Computed values

At the r²SCAN+rVV10 level, rhombohedral BaCaSbI (R3̄m) shows an electron effective mass for density of states calculations of 1.3 m_0, a conduction band effective density of states Nc at 300 K of 3.9e+19 cm^-3, an E_CB2 − E_CB1 of 0.47 eV, an effective mass (holes) of 7.2 m_0, a hole DOS effective mass of 10 m_0 and a valence band effective density of states Nv at 300 K of 8e+20 cm^-3.